Computed values

Within DFT-r2SCAN, tricalcium silicate (Cm, No. 8) is found to have a ∂E_g/∂p of 30.7 meV/GPa, a calculated dE_g/d ln V of -2.75 eV, a calculated slope of the minimum direct gap vs. ln(V/V_0) of -2.75 eV and a bulk modulus −V(∂P/∂V) of 89.8 GPa.
Within DFT-r2SCAN, the silver magnesium indium sulfide AgMg2InS4 (Cm, No. 8) is found to have a ∂E_g/∂p of 43.1 meV/GPa, a calculated dE_g/d ln V of -2.38 eV, a calculated slope of the minimum direct gap vs. ln(V/V_0) of -2.42 eV and a bulk modulus −V(∂P/∂V) of 55.1 GPa.
ordered Hf0.5Zr0.5Se2 (C2/m, No. 12) was studied in r2SCAN+rVV10, where its ∂E_g/∂p equals -122 meV/GPa, its calculated dE_g/d ln V equals 3.27 eV, its calculated slope of the minimum direct gap vs. ln(V/V_0) equals 1.88 eV and its bulk modulus −V(∂P/∂V) equals 26.9 GPa.
the barium aluminum oxide Ba3Al4O9 (P-1, No. 2) was studied in DFT-r2SCAN, where its ∂E_g/∂p equals 45.7 meV/GPa, its calculated dE_g/d ln V equals -3.80 eV, its calculated slope of the minimum direct gap vs. ln(V/V_0) equals -4.06 eV and its bulk modulus −V(∂P/∂V) equals 83.0 GPa.
C2H8Br3CuNO (P-1) was studied in r2SCAN+rVV10, where its ∂E_g/∂p equals -23.1 meV/GPa, its calculated dE_g/d ln V equals 0.38 eV, its calculated slope of the minimum direct gap vs. ln(V/V_0) equals 0.33 eV, its d ln μ/d ln V of the magnetic moment μ equals 0.04 and its bulk modulus −V(∂P/∂V) equals 16.3 GPa.
Within DFT-r2SCAN, the barium ruthenium oxide Ba2RuO5 (I4mm, No. 107) is found to have a ∂E_g/∂p of -7.9 meV/GPa, a calculated dE_g/d ln V of 0.42 eV, a calculated slope of the minimum direct gap vs. ln(V/V_0) of -0.02 eV and a bulk modulus −V(∂P/∂V) of 53.2 GPa.
Within r2SCAN+rVV10, germanium disulfide (Ibam, No. 72) is found to have a ∂E_g/∂p of -210 meV/GPa, a calculated dE_g/d ln V of 2.38 eV, a calculated slope of the minimum direct gap vs. ln(V/V_0) of 1.15 eV and a bulk modulus −V(∂P/∂V) of 11.3 GPa. Experimentally, GeS2 (amorphous) has a bulk modulus of 13.5 GPa.
C4H6Mn2O6 (P2_1/c, No. 14) was studied in r2SCAN+U+rVV10, where its ∂E_g/∂p equals -28.9 meV/GPa, its calculated dE_g/d ln V equals 1.15 eV, its d ln μ/d ln V of the magnetic moment μ equals 0.03 and its bulk modulus −V(∂P/∂V) equals 39.9 GPa.